First-principles data

Rb2CrCl4 [I4/mmm]
functional: HISS
min. optical phonon freq. at Γ (imag. as negative): 48.34 cm-1

As3Cd2CsMg2 [P4mm]
functional: r²SCAN
min. optical phonon freq. at Γ (imag. as negative): 40.44 cm-1
average lattice thermal conductivity at room temperature: 1.320 W/m·K
phonon thermal conductivity perpendicular to the c-axis at room temperature: 1.761 W/m·K
lattice thermal conductivity parallel to c (300 K): 0.437 W/m·K
κl,avg (300 K, no isotope scattering): 1.348 W/m·K

Mg2ScPd2 [C2/m], -0.8% uniaxial strain along [001]
functional: PET-OMAD-S (machine-learned potential)
min. optical phonon freq. at Γ (imag. as negative): 79.04 cm-1

Bi4O7 [P-1]
functional: PBEsol
min. optical phonon freq. at Γ (imag. as negative): 44.78 cm-1

Ag2InBS4 [I-4]
functional: PET-OMat-S (machine-learned potential)
min. optical phonon freq. at Γ (imag. as negative): 35.45 cm-1

CaH8Sr3 [I4/mmm]
functional: r²SCAN
min. optical phonon freq. at Γ (imag. as negative): 118.2 cm-1

RbCsMgBrCl3 [I4mm], +3% biaxial strain in the (001) plane, other dimensions held
functional: PBEsol+D3(BJ)+SOC
min. optical phonon freq. at Γ (imag. as negative): 45.97 cm-1

HfMo2SiC4 [P3m1]
functional: SevenNet-l3i5 (machine-learned potential)
remark: doubtful: it relaxed to a cell whose proportions differ from the given one's by over 8%
min. optical phonon freq. at Γ (imag. as negative): 37.03 cm-1

indium(I) selenide [R-3m], fixed In2S cell
functional: r²SCAN
min. optical phonon freq. at Γ (imag. as negative): 54.43 cm-1

InN8Sc7 [I4/mmm]
functional: PBEsol
min. optical phonon freq. at Γ (imag. as negative): 137.7 cm-1
average lattice thermal conductivity at room temperature: 17.28 W/m·K
phonon thermal conductivity perpendicular to the c-axis at room temperature: 18.80 W/m·K
lattice thermal conductivity parallel to c (300 K): 14.25 W/m·K
κl,avg (300 K, no isotope scattering): 17.29 W/m·K

niobium monoxide [Pm-3m], +3% biaxial strain parallel to (110)
functional: SevenNet-0 (machine-learned potential)
min. optical phonon freq. at Γ (imag. as negative): 45.13 cm-1

CoNiPt2 [P2/m]
functional: r²SCAN
min. optical phonon freq. at Γ (imag. as negative): 79.89 cm-1

RuTi3 [Immm], +2% biaxial strain parallel to (001)
functional: PET-MAD-S 1.6 (machine-learned potential)
min. optical phonon freq. at Γ (imag. as negative): 172.1 cm-1

IrSrTa [P4/nmm]
functional: PBEsol
min. optical phonon freq. at Γ (imag. as negative): 78.50 cm-1
300 K lattice-scattering resistivity in the basal plane: 12.38 uOhm cm
phonon-limited resistivity along the c axis at room temperature: 122.6 uOhm cm
electron-phonon coupling constant λ: 0.233
electron mean free path (EMFP) at room temperature: 9.328 nm

barium zirconate [P63/mmc]
functional: PBEsol
min. optical phonon freq. at Γ (imag. as negative): -101.9 cm-1
one-third of the trace of the high-frequency dielectric tensor: 4.722
long-wavelength index of refraction (isotropic average): 2.173
linear birefringence (e-ray index minus o-ray index): 0.004
measured: BaZrO3 (Pm-3m): electronic permittivity 4

AlB3N4 [P-4m2], +3% axial strain in the [110] direction
functional: r²SCAN
min. optical phonon freq. at Γ (imag. as negative): 290.0 cm-1
average lattice thermal conductivity at room temperature: 197.5 W/m·K
phonon thermal conductivity perpendicular to the c-axis at room temperature: 232.2 W/m·K
lattice thermal conductivity parallel to c (300 K): 128.0 W/m·K
κl,avg (300 K, no isotope scattering): 220.8 W/m·K